DFT results

With PBEsol, we obtain for the point defect W_Ti^× in TiW6 (#166) (28-atom supercell) a near-Fermi-level density of states (DOS, window half-width ≈ 0.4 eV) of 0.422 states/eV per atom.

With PBEsol, we obtain for the point defect Ca_Y in Mg4LaY (#216) (1-in-8 replacement) a near-Fermi-level density of states (DOS, window half-width ≈ 0.4 eV) of 1.011 states/eV per atom.

With RS-DDH, we obtain for MgP2 (Pna21) a computed largest gap near E_F of 2.174 eV and a computed highest occupied to lowest unoccupied eigenvalue gap of 2.174 eV.

Calculations on MoAl5 (#182) with r2SCAN yield a near-Fermi-level density of states (DOS, window half-width ≈ 0.4 eV) of 0.187 states/eV per atom.

Calculations on TiBr2I (#40) with rVV10 yield a formation energy of -1.40 eV atom⁻¹.

Calculations on the (010) surface of RaCoN3 (C2/m) (8.9 Å film) with r2SCAN (remark: doubtful) yield a work function Φ of 2.48 eV.

Calculations on the point defect O_N in dicalcium nitride (#166) (1-in-16 replacement) with SCAN+rVV10 yield a near-Fermi-level density of states (DOS, window half-width ≈ 0.4 eV) of 0.286 states/eV per atom.

With r2SCAN, we obtain for CoPdNi3 (Cm) a shortest nearest-neighbor distance of 2.430 Å.

Calculations on a (010) slab of InGaN2 (#26) (11.6-Å-thick slab) with HSE12 yield an electron affinity of 3.63 eV.

With r²SCAN+rVV10, we obtain for a sheet of Hf2VS4Se2 (#12) (1L) a net spin moment of 0.11 μ_B/atom.

Calculations on the (100) surface of Ag7Al (I4/mmm) (6.1 Å film) with EV93 yield a near-Fermi-level density of states (DOS, window half-width ≈ 0.2 eV) of 0.310 states/eV per atom.

Calculations on Pt substituting for Pd (site 1 of 3) in Pd3Ni (C2/m) (1 in 24) with r2SCAN yield a near-Fermi-level density of states (DOS, window half-width ≈ 0.4 eV) of 1.195 states/eV per atom, a spin polarization ratio near the Fermi energy of -56.63 %, a total spin moment m_s of the cell of 16.51 Bohr magnetons and a largest local spin magnetic moment μ_spin of 1.030 Bohr magnetons.